DFT results

According to r²SCAN, an O atom (bonded to 2 In and 1 Ga; 3.83 Å from the defect) at interstitial H (charge -1; as a hydroxyl; nearest metals Ga at 2.5 Å, In at 2.7 Å, In at 3.0 Å, In at 3.0 Å and In at 3.3 Å) in In-Ga-Zn oxide (amorphous, 3:1:1 metal atomic ratio) (remark: not checked against measurements; a learned potential made the glass; it may ionize in a larger cell; metals trap two of the electrons, and in HSE06 such forms are almost never as stable as charge +1; includes a lasting rearrangement of the glass; without the cell's charged background, about 0.2 eV higher per unit of positive charge; with the core hole its sign may differ) has an O 1s binding energy shift in the initial-state approximation, relative to the O mean in the pristine film of -0.17 eV and an initial-state contribution to the O 1s binding energy shift, referenced to the same atom with no defect present of -0.32 eV.

At the LAK on r2SCAN geometries level, an In atom (neighbours O at 2.02, 2.06, 2.14, 2.15 and 2.25 Å; nearest metal In at 3.26 Å; 4.81 Å from the defect) at an O vacancy holding one H (charge 0; as H on metal; the missing O was bonded to 1 In, 1 Ga and 2 Zn; nearest metals In at 1.7 Å, In at 2.2 Å, In at 2.3 Å, Zn at 2.9 Å and Ga at 3.4 Å) in amorphous In-Ga-Zn oxide (In:Ga:Zn = 4:2:3) (remark: a learned potential made the glass; this form is never the stable one in HSE06) shows a s-orbital spin population in the atom's PAW sphere of 0.003 electrons, an α minus β p-electron population in the atom's PAW sphere of 0.002 electrons and a nd↑ − nd↓ in the atom's PAW sphere of 0.001 electrons.

According to B2GP-PLYP-D3(BJ)//ωB97X-D3(BJ), the gas-phase ion-pair formation e⁻ + AlH2(OEt) → AlH2⁻ + OEt⁺ (rearranged) + e⁻ (remark: not checked against measurements) has a 0 K thermochemical limit for the reaction of 10.32 eV.

According to transition-state theory on rev-vdW-DF2//r2SCAN+rVV10, (cyclopentadienyl)tris(dimethylamido)hafnium adsorbed on a full inhibitor layer of trichloro(propyl)silane (bound by Si(nPr)Cl3 + H* → SiC3H7Cl2* + HCl; 2.5 per nm²), less one molecule per cell, on amorphous HfO2 with 6.7 OH per nm² (1.19 nm² cell, gas at 10 Pa) (remark: not checked against measurements; one patch of a glass that a learned potential made; with estimated vibrations) has a log10 of the equilibrium fractional coverage by the intact molecule at 250 °C, ignoring reactions of -6.8.

At the r2SCAN+rVV10 level, the reaction [C8H20NSi]* + Hf(NMe2)4 → NMe2* + [C8H20NSi]Hf(NMe2)3* (Hf(NMe2)4 = tetrakis(dimethylamido)hafnium) at a full inhibitor layer of butyl(dimethylamino)dimethylsilane (bound by SiMe2(nBu)(NMe2) → SiC8H20N* + ½ H2; 2.0 per nm²), less one molecule per cell, on bare tungsten(110) (surface cell area 1.48 nm²) (remark: not checked against measurements) shows a reaction energy to the adsorbed products, relative to the separated reactants of -0.42 eV.

At the scalar-relativistic ωB97M-V level, an isolated pair of neutral Cs and Hf atoms (lowest electronic state found, spin-unrestricted) (remark: unlike r2SCAN's) shows a N↑ − N↓ at 0.5 Å separation of 3, a N↑ − N↓ at 1.3 Å separation of 5 and a N↑ − N↓ at 1.4 Å separation of 3.

According to r2SCAN+rVV10, indium cluster containing 6 atoms on alpha-cristobalite SiO2(101), single silanol density 4.9 per nm² (most stable configuration found, no reaction with the surface) (remark: this method missed its lab check; a larger cell may hold a lower, longer shape) has a fragmentation energy into adsorbed clusters of 4 and 2 atoms of 2.21 eV.

At the r2SCAN+rVV10 level, a C atom (bonded to 2 H, N and C) of gaseous 1-dimethylamino-2-propanol (Hdmap) (isolated molecule) shows a shortest C-H bond distance of 1.09 Å, a d_max(C–H) of 1.11 Å, a C–N bond length of 1.46 Å and a r(C-C) of 1.52 Å.

At the LC-ωPBE-D3(BJ)/SMD//B3LYP-D4 level, the aqueous reaction HCl + Si(OH)3(OSiH3) → SiH3(OH) + SiCl(OH)3 (undissociated molecules at 1 mol/L in pure water, no explicit solvent) (remark: checked against only a few measurements) shows a G(products) − G(reactants) at 25 °C of 14.6 kJ/mol.

At the HSE06 on r2SCAN geometries level, tetragonal SnO2 (P42/mnm) with 4.17% of the Sn atoms replaced by W (1.1×10²¹ cm⁻³) (regularly spaced neutral dopants, constrained to the pristine r2SCAN cell, no SO coupling) (remark: not checked against measurements; dopant states pin the Fermi level, so the carrier count is an estimate) shows a Fermi level relative to the conduction band minimum of 1.051 eV.

At the CCSD(T)//PBE0-D3(BJ) level, the gas-phase reaction InF3(OH2) → InF3 + H2O shows a bond dissociation enthalpy, ΔH_298 of 95.0 kJ/mol.

At the r2SCAN+rVV10//PBE0-D3(BJ) level, the gas-phase reaction Al(CH3CH(CH3)O)I2 → Al(CH3)I2 + CH3CHO (remark: not checked against measurements) shows a reaction enthalpy at 298 K of 165.5 kJ/mol.

At the LAK on r2SCAN geometries level, an O atom (of a hydroxyl; neighbours Zn at 1.97 Å (which has 4 O), Zn at 2.05 Å (5 O); H at 0.965 Å; 0.96 Å from the defect) at interstitial H (charge -1; as a hydroxyl; nearest metals Zn at 2.3 Å, Zn at 2.5 Å, Ga at 2.6 Å, Zn at 2.6 Å and Ga at 2.7 Å) in InGaZnO4 with an amorphous structure (remark: such values missed their lab check; a learned potential made the glass; metals trap two of the electrons, and in HSE06 such forms are almost never as stable as charge +1) shows an oxygen-17 quadrupolar coupling C_Q of -7.25 MHz and an electric field gradient asymmetry parameter of 0.73.

At the ωB97X-D3(BJ) level, the transition state of the gas-phase reaction MoH2Cp2 + SiCl(OSiH3)3 → MoH2CpCl + Si(OSiH3)3(cyclo[CHCHCHCHCH]) (singlet path; second reactant: a molecular model of a chloride; surface modeled: silica) shows an imag. freq. (abs. value) of 86 1/cm and a sum of Hirshfeld charges on the atoms of the first reactant of 0.52 e.

At the r2SCAN+rVV10 level, the etch step (*Si)SiCl3 + H(g) → *Si• + SiHCl3(g) (H• breaking the last Si-Si back bond; once the site has reacted with 2 Cl2) on Si0.5Ge0.5(100)-(2×1) with one Cl per dimer atom (1.22 nm² supercell) (remark: includes the strain of a crowded layer; one random arrangement of the alloy; the saddle covers only part of the step) shows a Si-H separation at the saddle point (bond formed in the reaction) of 1.95 Å, a Si-Si distance at the transition state, a bond that the reaction breaks of 2.49 Å and a lower-bound estimate of the imaginary harmonic frequency at the transition state of 315 1/cm.

According to DD-PBE0 + transition-state theory with r2SCAN prefactors, an O vacancy in amorphous In-Ga-Zn oxide (In:Ga:Zn = 1:1:2) (162-atom sample no. 2) (remark: a learned potential made the glass; not checked against measurements) has a log₁₀(D / cm² s⁻¹) at 100 °C for EF = E_CBM, including trapping at q = 0 of -26.1, a log₁₀(D / cm² s⁻¹) at 200 °C for EF = E_CBM, including trapping at q = 0 of -20.6, a log₁₀(D / cm² s⁻¹) at 300 °C for EF = E_CBM, including trapping at q = 0 of -17.0 and a log₁₀(D / cm² s⁻¹) at 400 °C for EF = E_CBM, including trapping at q = 0 of -14.5.

At the r²SCAN level, a Va_As center in zinc blende AlAs [F-43m] (lowest formation energy configuration for each q) (remark: not checked against measurements) shows a min eig(Pij), elastic dipole tensor, q = -1, EF − E_VBM = 0 (positive for expansion) of -16.0 eV, a middle of the three eigenvalues of the elastic dipole P, charge state q = -1, Fermi level pinned at the VBM, P > 0 for expansion of -16.0 eV and a largest principal value of the elastic dipole tensor in charge state -1 with the Fermi level at the VBM (positive for lattice expansion) of -2.0 eV.

According to r2SCAN+rVV10, a gain peak (mostly the N-H stretch of weakly hydrogen-bonded NH2 bonded to Hf and Si; the lower in wavenumber of 2 such) in the infrared difference spectrum (after less before, reacting groups only, field normal to the surface, 20 cm-1 line width) of the step N-HfCl3* + NH3 → N-HfCl2(NH2)* + HCl (earlier: HfCl4 binds at N-H and loses Cl as HCl) on β-Si3N4(0001) with 6.0 NH2 and 6.0 NH per nm² (1.5 nm² cell) (remark: such values missed their lab check in r2SCAN+rVV10; the product may have lower forms) has a harmonic vibrational wavenumber ν̃ of 3364 1/cm.

According to optB88-vdW on rev-vdW-DF2 geometries, an ordered monolayer of the alkyne C6H10 (Si-H* + R-C≡CH → Si-CH=CHR*, R = butyl) on H-passivated Si(111) surface with one H per top-layer Si (molecular coverage 5.21 nm⁻², 2 per periodic cell) (remark: this kind of calculation missed its lab check; such changes were mostly too negative) has a work function shift relative to the uncoated surface, from the vacuum potential step in the absence of band bending of -1.13 eV.

According to PBE0-D3(BJ)/SMD//B3LYP-D4, the aqueous cleavage of the Si-O bond of SiF3-OSi(OH)2F (a cluster model of SiO2) by H3PO4 (3 further explicit waters, etchant at 1 mol/L, associative path) (remark: this method missed its lab check; the change with temperature is unreliable) has a log10(k_Eyring/s⁻¹) per bond at 80 °C with 1 mol/L etchant of 5.2 and a log10(k_Eyring/s⁻¹) per bond at 160 °C with 1 mol/L etchant of 4.4.

At the r2SCAN+rVV10 level, the etch step *Sr + *OH + HF(g) → *Sr-F + H2O(g) (HF turning OH into H2O, with its F going to Sr; once the site has reacted with 1 HF) on clean tetragonal SrTiO3(001) with SrO as the outermost layer (1.21 nm² supercell) shows a ZPE contribution to the adsorption energy of the unreacted adsorbed state of 0.03 eV and a ZPVE correction to ΔE_rxn (separated products relative to separated reactants) of -0.02 eV.

According to optB88-vdW//r2SCAN+rVV10, bis(cyclopentadienyl)dihydridomolybdenum adsorbed on a full inhibitor layer of aniline (bound by aniline → C6H6N* + ½ H2; 4.5 per nm²), less one molecule per cell, on bare TiN(100) (1.78 nm² cell) (remark: not checked against measurements) has an E_ads of the molecule (negative = bound) of -0.71 eV.

According to HSE06, a Va_C center in 4H-SiC (lowest formation energy configuration for each q) (remark: not checked against measurements) has a (+1/0) charge transition level above the VBM of 1.76 eV, a pressure coefficient of ε(+1/0) − EV of -5 meV/GPa and a pressure coefficient of the energy separation from the (+1/0) level up to the CBM of 8 meV/GPa.

According to r²SCAN, Mn on Sc's site in Al3Sc [Pm-3m] (remark: not checked against measurements) has a heat of solution of manganese (references: bulk Mn and bulk Sc) of 1.75 eV.

At the rev-vdW-DF2 level, vanadium on Mo's site in free-standing monolayer MoS2 (2H) under 2% biaxial compression (remark: such values missed their lab check) shows a (+1/0) charge transition level above the VBM of -0.26 eV, a (+1/0) charge transition level below the CBM of 2.07 eV, a defect level ε(+1/0) with respect to the vacuum level of -6.33 eV, a (0/-1) charge transition level above the VBM of 0.51 eV, a (0/-1) charge transition level below the CBM of 1.30 eV and a defect level ε(0/-1) with respect to the vacuum level of -5.56 eV.

At the r2SCAN+rVV10 level, an N atom (bonded to 3 C and Al) of intact adsorbed AlH3(NMe3) on clean NiSi(010) surface (indexed in Pnma with b as the shortest axis) (adsorbate coverage of 0.89 per nm²) (remark: the thin slab distorts; the surface is metastable, as it has a lower form; at best metastable, as a reacted form is lower) shows a N–C bond length of 1.48 Å, a N–Al bond length of 2.01 Å and a height above the topmost non-hydrogen atom of the adsorbate-free surface of 3.6 Å.

At the B2GP-PLYP-D3(BJ)//ωB97X-D3(BJ) level, the reaction CHI3(g) + e⁻ → CI3⁺(g) + H⁻(g) + e⁻ (remark: not checked against measurements) shows a 0 K thermochemical limit for the reaction of 10.63 eV.

At the r2SCAN+rVV10 level, hexafluorobutadiene adsorbed on bare anatase TiO2(101) (coverage 0.86 per nm², reacted: 2 of its F on 1 Ti, rearranged, and in the adsorbate 1 C-C bond formed) (remark: not checked against measurements; other products may be lower) shows a reactive adsorption energy relative to the gas-phase molecule (negative = exothermic) of -1.10 eV.

At the r2SCAN+rVV10//rev-vdW-DF2 level, CCHC* → CHC* + C* on Rh(111) (remark: the same calculation in rev-vdW-DF2 missed its lab check; the slab's lower magnetic state isn't used) shows a transition-state energy relative to the adsorbed reactant of 1.13 eV.

At the scalar-relativistic Hartree-Fock level, the lithium–magnesium neutral-atom pair in isolation (energies in the center-of-mass system, classical scattering by the repulsive branch of the lowest state identified) (remark: not checked against measurements) shows a momentum-transfer cross section at 100 eV of 1.32 Å², a momentum-transfer cross section at 300 eV of 0.598 Å², a momentum-transfer cross section at 1000 eV of 0.185 Å² and a momentum-transfer cross section at 3000 eV of 0.0558 Å².

According to r2SCAN+rVV10//rev-vdW-DF2, the reaction Ru(Cp)* → Ru* + (Cp)* on Ru(10-15) (remark: this method puts whole depositions too far uphill) has a ΔEr (each adsorbed species calculated separately) of 0.33 eV.

According to ωB97M-V//r2SCAN+rVV10, the reaction Hf* + F* + Si(CH3)3(OCH3)(g) → Hf(OCH3)* + SiF(CH3)3(g) at a top Hf atom (originally bonded to 6 F) on HfF4(100) (1.52 nm² cell) (remark: not checked against measurements) has a reaction energy of the ligand's uptake of -0.58 eV.